DFT results

* TiCrCl6, sheet: DFT (LDA) electron affinity 5.36 eV
* Au4Al in R-3m, (10-11) surface, 5.1 Å film: DFT (PBEsol) surface energy 1.00 J/m²
* monoclinic Ge2Si7C in #8, neutral Ge-on-Si antisite (GeSi) (site 5 of 7), 30 atoms per supercell, pure elements as reference: DFT (PBEsol) formation energy 0.17 eV
* cubic Zn3CdTe4 in #215: bond-order (force field) elastic Debye temperature 200.1 K
* B20 AuBe, (001) surface plane, 4.7 Å thin film: DFT (PBEsol) mean distance to the nearest neighbour 2.324 Å, distance between the film's outermost nuclei 2.728 Å, shortest distance between two atoms 2.324 Å
* LiAlO2 in P41212, (001) surface, 7.8 Å film: revPBE+D3(BJ) ionization energy 6.21 eV
* tetragonal Mg2SnSiN4 in #82, (100) surface plane, 4.7 Å thin film: DFT (PBE) mean distance to the nearest neighbour 1.904 Å, distance between the film's outermost nuclei 2.550 Å, shortest distance between two atoms 1.751 Å
* hexagonal ThCoSn in #189, In substitutional on Sn (InSn), 1 out of 9: DFT (PBEsol) substitution energy 0.45 eV
* SnSi4Ge5 in I-4m2: DFT (r2SCAN) theoretical widest gap near the Fermi level 0.422 eV, theoretical gap between filled and empty levels 0.422 eV
* Ag, (111) film, about 10 Å thick, with Al for the outermost Ag: DFT (PBE) density of states within about 0.2 eV of the Fermi level 0.399 states/eV per atom
* rock salt ZnO, (110) surface plane, 9.1 Å thin film: DFT (PBEsol) surface energy 1.60 J/m²
* monoclinic Ta3Nb3As2P4 in #8: DFT (PBE) formation energy -0.86 eV per atom
* triclinic CuV2O6, (100) surface plane, 13.3 Å thin film: vdW-DF-C09 (remark: doubtful) largest spin moment on one atom 0.227 μB
* rock salt YN, (001) surface plane, 9.8 Å thin film: DFT (PBEsol) (remark: doubtful: it includes the strain energy of another functional's geometry) surface energy 1.14 J/m²
* monoclinic Mo4SSeTe6 in #6, Sb substitutional on Te (SbTe) (site 1 of 6), x_Sb = 16.7%: rev-vdW-DF2 theoretical widest gap near the Fermi level 0.238 eV, theoretical gap between filled and empty levels 0.000 eV
* Hf2CN in C2/m, O substituting for N (site 1 of 2), 12.5% O: DFT (PBE) lattice constant a 12.31 Å, lattice constant b 3.211 Å, lattice constant c 11.09 Å, mean distance from the doped site to its 6 nearest neighbours 2.350 Å, change in volume per atom 0.104 %